Computed values

tetragonal NaNbWO$_6$ (space group P$\bar{4}$2$_1$m), -1% isotropic strain within the (001) plane by GLLB-SC (remark: doubtful) => conduction-band effective mass 1.18 m_e
Mg3Cd2Zn3O8 (space group Cm), at 3 GPa by DFT-r2SCAN => conduction-band effective mass 0.28 m_e